Computed values

[HSE06] SnSbSe2 (P21/m), -1.5% biaxial strain in the (001) plane: average DOS within approximately ±0.2 eV of the Fermi level = 0.156 states/eV per atom
[r2SCAN] intermetallic RuCo₄NiGa₂ (R3̄m): formation energy = -0.1 eV/atom
[r2SCAN] AgHg₂InSe₂S₂ (P1): mass per unit volume = 6.499 g/cm^3, average distance from each atom to its closest neighbor = 2.546 angstrom, unit-cell parameter a = 7.293 angstrom, cell parameter along the b axis = 7.320 angstrom, lattice constant c = 8.539 angstrom
[HSE06] Cs₂K₃AuO₂Te (P4̄m2), with the lattice vectors of K₃Rb₂AuO₂Te (remark: doubtful): harmonic mean of the directional hole effective masses = 1.528 m_e
[PBEsol] NbSi₂C₃ (P3m1), under 3 GPa pressure: average DOS within approximately ±0.4 eV of the Fermi level = 0.233 states/eV per atom
[rSCAN] intermetallic Ti₄RuCo₄Ni (P4/mmm): average DOS within approximately ±0.2 eV of the Fermi level = 0.906 states/eV per atom
[PET-OMat-S (machine-learned potential)] titanium cobalt palladium germanide Ti₃CoPd₂Ge₃ (Amm2), +0.5% (001) biaxial strain: energy relative to the unstrained structure = 0.519 meV atom⁻¹, avg. in-plane stress (+ = tension) = 1.111 GPa
[TM] MAX-phase Mo₂GaC: average DOS within approximately ±0.2 eV of the Fermi level = 0.567 states/eV per atom
[PBEsol] Ti2Br5Cl (Amm2), on the lattice of Zr2Br5Cl: total magnetic moment per atom = 0.1 μB/atom
[r2SCAN] WPO₄F (C2/c), +2% (001) biaxial strain (remark: doubtful): maximum first-shell W–neighbour separation r_max = 2.002 angstrom
[PBEsol+U] sodium lithium copper fluoride NaLiCuF₆ (P3̄1c): spin polarization ratio near the Fermi energy = 49.07 %, largest single-site spin moment (m_max) = 0.702 μ_B
[MACE-MPA-0 (machine-learned potential)] AsSeO (I4/mmm): lowest q = 0 optical phonon frequency ν_opt (minus sign if imaginary) = -212.4 cm-1